First-principles data

Q: What does r2SCAN+rVV10 with HSE06 band edges give for a vertical ZrS3/SnS2 heterostructure of monolayers (remark: this method failed a lab check: barrier for holes)?
A: The E_v(SnS2) - E_v(ZrS3) is -0.730 eV.

Task: estimate the r2SCAN+rVV10 with HSE06 band edges result for YOF(0001) [R-3m] grown on BaF2(111) [Fm-3m].
Answer: E_v(YOF) - E_v(BaF2) 2.10 eV and E_c(YOF) - E_c(BaF2) -0.07 eV

Q: What does r2SCAN+rVV10 with HSE06 band edges give for a Ta2C(01-11) [P-3m1] contact on CuInSe2(103) [I-42d] (remark: this method failed a lab check: a barrier's change between two metals on one substrate)?
A: The barrier height Φ_Bn is -0.06 eV and the barrier height Φ_Bp is 0.80 eV.

Q: What does HSE06 with spin–orbit coupling give for the CdTe0.375Se0.625–CdTe0.25Se0.75 heterointerface, pseudomorphic on CdTe0.25Se0.75(001)?
A: The E_c(CdTe0.25Se0.75) - E_c(CdTe0.375Se0.625) is -0.078 eV, the E_v(CdTe0.375Se0.625) - E_v(CdTe0.25Se0.75) is 0.137 eV, the calculated energy gap of CdTe0.375Se0.625 is 1.126 eV and the calculated energy gap of CdTe0.25Se0.75 is 1.186 eV.

Task: estimate the DFT (r2SCAN) result for a film of ZrSi2 on Si(110), with segregated Ca.
Answer: specific interface energy γ_i 0.83 J/m2

Q: What does r2SCAN+rVV10 give for Zn(0001) in contact with Re-ended rhenium diboride-structured ReB2(0001)?
A: The work of separation is 3.06 J/m2, the interfacial work of adhesion (bounded above by 2γ of the metal) is 1.15 J/m2, the contact angle is 0 ° and the interface spacing is 2.28 Å.

Task: estimate the r2SCAN+rVV10 with dielectric-dependent hybrid r2SCAN band edges result for BeTe(110) [F-43m] grown on CuInS2(110) [I-42d], coincidence cell 3 (remark: this method missed its lab check).
Answer: E_v(BeTe) - E_v(CuInS2) 0.02 eV and E_c(BeTe) - E_c(CuInS2) 1.59 eV

Task: estimate the r2SCAN with HSE06 band edges result for largely disordered LuPd on top of a-HfO2, with 4.5 O/nm² at the interface (remark: a learned potential made the glass; doubtful).
Answer: barrier height Φ_Bp 4.485 eV

When the interface of GaSb with ZnTe is measured, the conduction band offset is 1.25 eV (in size, crystalline ZnTe on GaSb(110), photoemission).
Q: What does HSE06 with spin–orbit coupling give for GaSb/ZnTe on InP0.5625Sb0.4375(110) (remark: this method failed a lab check: barrier for electrons)?
A: The E_c(ZnTe) - E_c(GaSb) is 0.629 eV.

Task: estimate the r2SCAN+rVV10 with HSE06 band edges result for Si2N2O(010) [Cmc2_1] grown on CaBr2(110) [Pnnm].
Answer: E_v(Si2N2O) - E_v(CaBr2) -0.68 eV and E_c(Si2N2O) - E_c(CaBr2) 0.08 eV

Task: estimate the r2SCAN+rVV10 result for the monolayer phosphorene/PtTe2 interface.
Answer: work of separation without relaxation 0.323 J/m2, interface distance d 3.423 Å, WF of the contact 4.384 eV and vacuum level change (sheet-covered minus bare surface) 0.120 eV

Q: What does r2SCAN+rVV10 give for I41/a BaWO4(001) on Fm-3m NiO(100)?
A: The work of separation is 0.83 J/m2, the minimum distance across the interface d_min is 2.16 Å and the interfacial dipole shift is -0.30 eV.

Q: What does r2SCAN+rVV10 with HSE06 band edges give for a vertical SnSe2/MgAl2S4 heterostructure of monolayers?
A: The E_c(SnSe2) - E_c(MgAl2S4) is -2.126 eV.

Q: What does hybrid DFT (HSE06) give for Cl as an interstitial at the interface of Er3Si5(11-21) on Si(001) (1.69×10¹⁴ per cm²) (remark: another sort of site lies lower; a nearly equal site gives another shift; a lone dopant may differ; an idealized interface; the same calculation in r2SCAN failed its lab check)?
A: The n-type Schottky barrier height is 0.27 eV and the p-type SBH is 0.88 eV.

Q: What does r2SCAN with HSE06 band edges give for Zr3Au on 6H-SiC(000-1) (remark: this method failed its lab check)?
A: The barrier height Φ_Bn is 0.96 eV and the barrier height Φ_Bp is 1.95 eV.

Q: What does DFT (r2SCAN) give for Sc3Pt on top of a-HfO2 (remark: a learned potential made the glass)?
A: The workfunction of the detached gate metal is 3.128 eV and the ideal work of separation with unrelaxed surfaces is 3.911 J/m2.